Computed values

FePt4Zn (space group P4/mmm), (001) plane strained biaxially by -4.5% by HSE06 => magnetic moment 0.6 μB/atom
VAu2 (space group Immm), lattice fixed to that of TaAu2 by PBEsol => magnetic moment 0.1 μB/atom
RuCu3Co5 (space group I-4m2) by PBEsol => magnetic moment 1.1 μB/atom
Hf2Pt2Co2ZnGa (space group P-4m2), uniaxial ε_[110] = +2.25%, ε_⊥ = 0 by PBEsol => magnetic moment 0.3 μB/atom
L12 TiCo3 (space group Pm-3m), -0.75% uniaxial strain along [111] by LDA => magnetic moment 0.0 μB/atom
europium hydride chloride (space group P4/nmm), uniaxial ε_[110] = +1%, ε_⊥ = 0 by MVS => magnetic moment 2.3 μB/atom
KCr2F7 (space group Cmmm), on the lattice of KTi2F7 by r2SCAN => magnetic moment 0.6 μB/atom
Gd3AlO (space group P-4m2) by vdW-DF-cx+U => magnetic moment 0.0 μB/atom
FeBiO4 (space group I4_1/a), at 6 gigapascals by PBEsol => magnetic moment 0.5 μB/atom
Pt7Ni (space group Fm-3m), -1% [111] uniaxial strain by HSEsol => magnetic moment 0.5 μB/atom
LaRu2FeO6 (space group R3) by HSE12 (remark: doubtful) => magnetic moment 0.3 μB/atom
CuMoF6 (space group P-3) by PBEsol => magnetic moment 0.3 μB/atom
Ni5Cu3 (space group R-3m) by MVS (remark: doubtful) => magnetic moment 0.4 μB/atom
FeNi3S4 (space group P-43m), (001) plane strained biaxially by +2% by r2SCAN => magnetic moment 0.0 μB/atom
Ba2CoPtN (space group P4/mmm) by HISS => magnetic moment 0.0 μB/atom
CrIr7 (space group Fm-3m), (111) plane strained biaxially by +3% by LDA => magnetic moment 0.1 μB/atom
Zr2TaMn3 (space group P4/mmm), +1.6% [001] uniaxial strain by r2SCAN => magnetic moment 0.9 μB/atom
Heusler MnCo2Si, (111) plane strained biaxially by -2% by MS-PBEl => magnetic moment 1.2 μB/atom; vs expt.: unstrained MnCo2Si (L2_1 Heusler, Fm-3m): saturation moment per atom = 1.25 μB
Sn2VS3Te3 (space group P3m1) by rev-vdW-DF2 => magnetic moment 0.1 μB/atom
Ti3Nb3Pb2 (space group R32) by PBEsol+SOC => magnetic moment 0.1 μB/atom
layered LiNiO2 (space group R-3m), at 8 GPa by TPSS => magnetic moment 0.2 μB/atom
Cu10AlCo (space group P-62m) by PBEsol => magnetic moment 0.1 μB/atom
VPt2S2Se4 (space group P3m1), spins ferromagnetic by r²SCAN-L => magnetic moment 0.1 μB/atom
YFe4Cu3O12 (space group Im-3), tetrahedral magnetic structure by LDA => magnetic moment 0.0 μB/atom
Co4NiCu5 (space group P3m1) by HISS => magnetic moment 0.9 μB/atom
Mn2Ge (space group P63/mmc), +2.25% biaxial strain in the (0001) plane by optPBE-vdW => magnetic moment 1.4 μB/atom
RhCo3Ag3Cu (space group P-4m2), (110) plane strained biaxially by -1.5% by r2SCAN => magnetic moment 0.8 μB/atom
Na3CrCl6 (space group P-31c) by LDA => magnetic moment 0.3 μB/atom
Co2Ni (space group Pnma) by r2SCAN => magnetic moment 1.4 μB/atom
Y3TiO (space group Pm-3m) by LAK => magnetic moment 0.7 μB/atom
CoNi4Cu3 (space group P2/m), (001) plane strained biaxially by +2% by LDA => magnetic moment 0.4 μB/atom
CrTa4NbC6 (space group P2/m) by PBEsol+SOC => magnetic moment 0.2 μB/atom